DFT results

[PBEsol] Al1 In1 N1 Sb1 [#156] (remark: without LO-TO splitting): highest phonon wavenumber at q = 0 (without LO–TO splitting) = 661 cm^-1
[SevenNet-0 (machine-learned potential)] HfTiSO [P3m1] (remark: without LO-TO splitting): highest phonon wavenumber at q = 0 (without LO–TO splitting) = 387 cm^-1